Computed values

1. GeSiO₄ (Cc), biaxial ε_∥ = -0.8%, (001) plane: revPBE (remark: doubtful) harmonic mean of the directional hole effective masses 3.876 m0
2. YSc2Ga3N6 (P3m1): DFT-PBEsol harmonic mean of the directional hole effective masses 0.624 m0
3. NaHHf₂O₅ (Cm): r2SCAN+D3(BJ) (remark: doubtful) harmonic mean of the directional hole effective masses 1.574 m0
4. AlBN₂ (Pmma), under 1.5 GPa pressure: rev-vdW-DF2 (remark: doubtful) harmonic mean of the directional hole effective masses 1.986 m0